{"compound": "aqueous [WOF2(OH)(H2O)2] complex", "system": "spin-1/2, in a distorted octahedral environment", "method": "ωB97M-V/SMD//B3LYP-D4 with no outer waters", "minimum tungsten–fluorine Wiberg bond index": 0.54, "largest Wiberg index of any bond between tungsten and fluorine": 0.61, "tungsten–oxo Wiberg bond order (WBO)": 1.82, "W–hydroxido Wiberg BO": 0.74, "smallest W–O(water) Wiberg bond index (WBI)": 0.20, "maximum W–OH₂ Wiberg bond index": 0.37}
{"compound": "[WF7]⁻(aq)", "system": "capped octahedral, singlet", "method": "ωB97M-V/SMD//B3LYP-D4 with no outer waters", "minimum tungsten–fluorine Wiberg bond index": 0.67, "largest Wiberg index of any bond between tungsten and fluorine": 0.72}